Computed values

Within binary-encounter-Bethe (BEB) theory on Hartree-Fock orbitals with an ωB97M-V threshold, gaseous GeCl3(OAc) (name: (acetato)trichlorogermane) (remark: this method missed its lab check) is found to have a peak electron-impact total ionization cross section (TICS) of 17.6 Å².

gaseous GeH3Ph (name: phenylgermane) was studied in binary-encounter-Bethe (BEB) theory on G0W0 levels//ωB97X-D3(BJ) (remark: this method missed its lab check), where its peak electron-impact total ionization cross section (TICS) equals 18.7 Å².

Within binary-encounter-Bethe (BEB) theory on Hartree-Fock orbitals with an ωB97M-V threshold, gaseous GeMe3(OiPr) (name: isopropoxytrimethylgermane) (remark: this method missed its lab check) is found to have a peak electron-impact total ionization cross section (TICS) of 21.3 Å².

Within binary-encounter-Bethe (BEB) theory on G0W0 levels//ωB97X-D3(BJ), gaseous HOCl (name: hypochlorous acid) (remark: this method missed its lab check) is found to have a peak electron-impact total ionization cross section (TICS) of 5.31 Å².